Simulation summary

MnV2TeO7 (P-1) by r²SCAN+U shifted to the HSE06 gap => energy at which direct absorption first reaches 1 per micrometre 2.84 eV, calculated absorption onset relative to the band gap 0.04 eV, energy at which direct absorption first reaches 10 per micrometre 3.47 eV, absorption coefficient at 589 nm from direct transitions 0.00 per μm, maximum theoretical PV efficiency for a 0.5-micrometer-thick absorber (direct absorption only) 6.3 %
Li4Ag3CaF12 (Im-3) by r²SCAN => net spin moment 0.15 μB/atom
Na2TiWO6 (P4mm) by HSE => calculated band gap 2.95 eV
V2Co3Pt4 (C2/m) by r²SCAN => bare plasma frequency ω_pl 3.38 eV, √⟨v_F²⟩ 2.77 ×10⁵ m/s, ρ_0λ product 13.4 ×10⁻¹⁶ Ω m², min. plasma freq. 2.99 eV, ω_p,max 3.83 eV, ρλ along the most favorable axis 10.4 ×10⁻¹⁶ Ω m²
KAlSb4 (Pnma) by r²SCAN => r2SCAN band gap before spin-orbit correction 0.53 eV
Ba2ScPaS6 (P2_1/c) by r²SCAN+rVV10 => calculated band gap 2.09 eV
C6H6Br2Cl2CuN4 (P21/c) by r²SCAN+rVV10 => Br quadrupolar coupling magnitude 595 MHz, highest Br NQR frequency 298 MHz, main component V_zz of the EFG tensor at Cl 10.5 ×10²¹ V/m², Cl quadrupolar asymmetry parameter η_Q 0.30, Cl quadrupolar coupling magnitude 20.8 MHz, highest Cl NQR frequency 10.6 MHz
Sr2Y3Sn4 (P2_1/c) by r²SCAN => minimum Sn–Sn interatomic distance 3.00 Å, nearest-neighbour Y–Sn distance 3.12 Å, nearest-neighbour Sr–Sn distance 3.38 Å